{"formula": "Li2InBi", "sg": "Fm-3m", "xc": "G0W0 from HSE06 with spin-orbit coupling", "inversion energy by G0W0 (negative if inverted) [eV]": -0.69, "margin of the class by G0W0 [eV]": 0.60}